Calculated properties

* amorphous In-Ga oxide (In:Ga = 1:1), O atom (bonded to 1 In and 3 Ga at 1.85 to 2.58 Å), defect-free, quenched sample 2: LAK on r²SCAN geometries (remark: such values missed their lab check; a learned potential made the glass) quadrupole coupling C_Q of ¹⁷O -4.08 MHz